formula	case	theory	remark	segregation energy of the most favorable segregation site, with respect to an interstitial site in bulk CuAl2 (negative for binding) [eV]
interstitial B in the coincidence interface of θ-CuAl2(001), terminated by Al, with WC-type TaN(0001), terminated by Ta	one solute per 1.08 nm² of interface, lattice-matched at 3:15 surface cells with a 15° twist, mismatch strain of 0.1% and -3.7% taken up by TaN	RPBE	not checked against measurements; an idealized interface, with no sites tried inside the TaN	-0.57